compound, symmetry, method, theoretical density [g/cm³], E_compound − E_competing phases [meV atom⁻¹], cohesive energy (E_coh) [eV atom⁻¹], density of states at the Fermi energy [per eV per atom]
FeSc2TaS6, P31m, r²SCAN+rVV10, 4.40, 62, 5.55, 0.13